Simulation summary

When the (100) surface of ZrCoBi (F-43m) (no spin) is calculated with DFT (r2SCAN), the specific surface energy is 1.71 J m-2.
We ran DFT (r2SCAN) on the (001) surface of CaSe2O5 (Pbca) and found that its specific surface energy is 0.38 J m-2.